First-principles data

compound & space group & case & method & volume [Å³/atom] \\
\hline
BaLaAgS3 & Cmcm, No. 63 & +1.5% uniaxial strain parallel to [001] & vdW-DF-C09 & 25 \\